KInAt4 (space group I-42m)
functional: r2SCAN
net magnetic moment μ: 0.0 μB/atom

AcCuCl4 (space group P-6)
functional: r2SCAN+rVV10
net magnetic moment μ: 0.0 μB/atom

orthorhombic caesium molybdate
functional: r2SCANh
net magnetic moment μ: 0.0 μB/atom

ThNi2H2 (space group P6/mmm)
functional: r2SCAN
net magnetic moment μ: 0.0 μB/atom

Li2CdCl4 (space group Pc)
functional: r2SCAN+rVV10
net magnetic moment μ: 0.0 μB/atom

Ra2SrUO6 (space group R-3)
functional: r2SCAN
net magnetic moment μ: 0.0 μB/atom

AgTcF7 (space group C2/c)
functional: r2SCAN+rVV10
net magnetic moment μ: 0.0 μB/atom

SrCaCuH6 (space group P63mc)
functional: PBEsol
net magnetic moment μ: 0.0 μB/atom

Pd6Tl2B (space group P4/mmm)
functional: r2SCAN
net magnetic moment μ: 0.0 μB/atom

Sr3Pt3Bi4 (space group I-43d)
functional: r2SCAN
net magnetic moment μ: 0.0 μB/atom

Lu(OH)2Br (space group P21/m)
functional: r2SCAN+D4
net magnetic moment μ: 0.0 μB/atom

Li2GaAlSe4 (space group I-4)
functional: HSEsol
net magnetic moment μ: 0.0 μB/atom

Co8N (space group P4/mmm)
functional: r2SCAN
net magnetic moment μ: 1.6 μB/atom

Mn3RhIr4 (space group Cmmm)
functional: r2SCAN
net magnetic moment μ: 0.3 μB/atom

Mn3ZnBi4 (space group P63/mmc)
functional: r2SCAN+rVV10
net magnetic moment μ: 1.4 μB/atom

Hg2HfI6 (space group P1)
functional: vdW-DF3-opt2
net magnetic moment μ: 0.0 μB/atom

Cd4SbI5 (space group Cm)
functional: r2SCAN
net magnetic moment μ: 0.0 μB/atom

BaSi (space group Cmcm)
functional: r2SCAN
net magnetic moment μ: 0.0 μB/atom

RbKAu2Te2 (space group Pmma)
functional: r2SCAN+rVV10
net magnetic moment μ: 0.0 μB/atom

WMnB (space group P4/m)
functional: r2SCAN
net magnetic moment μ: 0.0 μB/atom

K2CoPtF6 (space group P4/m)
functional: r2SCAN+U
net magnetic moment μ: 0.0 μB/atom

BaAlSi (space group P213)
functional: PBE
net magnetic moment μ: 0.0 μB/atom

Sn(SeO3)2 (space group Pa-3)
functional: r2SCAN
net magnetic moment μ: 0.0 μB/atom

Sc3Ni2As2 (space group R-3m)
functional: r2SCAN
remark: the magnetic order is undecided
net magnetic moment μ: 0.1 μB/atom